{"compound": "Be₇P₃ON₉", "space_group": "Pmc2₁", "method": "r2SCAN+rVV10", "V/N [Å3/atom]": 8}
{"compound": "Ta₂Te₃", "space_group": "C2/m", "method": "r2SCAN+D4", "net spin moment [μB per atom]": 0.0}